transition-state theory on RPBE//r²SCAN+rVV10 gives the reaction O-Fe(C5H5)* + O3 → O-Fe(C5H5O3)* (oxidant's insertion; following O-H* + FeCp2 → O-Fe(C5H5)* + CpH; the grafted Fe is bonded to one O and one OH of the surface) on α-cristobalite SiO2(101) with 4.9 single silanols per nm² (1.63 nm² cell) (remark: not checked against measurements; a barrierless path may exist; one determinant describes ozone poorly) a log10 of the rate of crossing the barrier in s⁻¹ (from the gas at 1 Torr, per free site, 100 °C) of -2.1, a log10 of the rate of crossing the barrier in s⁻¹ (from the gas at 1 Torr, per free site, 200 °C) of -1.6, a log10 of the rate of crossing the barrier in s⁻¹ (from the gas at 1 Torr, per free site, 300 °C) of -1.2, a log10 of the rate of crossing the barrier in s⁻¹ (from the gas at 1 Torr, per free site, 400 °C) of -0.9, a log10 of the rate constant of crossing the barrier in s⁻¹ (from an intermediate, 100 °C) of 5.8 and a log10 of the rate constant of crossing the barrier in s⁻¹ (from an intermediate, 200 °C) of 7.1.